DFT results

DD-PBE0 on HSE06 geometries predicts that N on O's site next to interstitial H in monoclinic ZrO2 [P21/c] (charge +1, spin 1/2, on the O site with 3 Zr at a mean 2.09 Å, about C1 symmetry, nucleus: Zr with 6 O at 2.10 to 2.22 Å, 1 N at 2.22 Å and 1 H at 2.38 Å, 2.22 Å from the atom with the most spin) (remark: this charge is never the stable one; the sign means little, as η is near 1) has a quadrupole coupling eQVzz/h of ⁹¹Zr of 15.0 MHz.